Within r2SCAN+rVV10, trigonal TiVS2Se2 [P-3m1] is found to have a net magnetic moment μ of 0.17 μB/atom.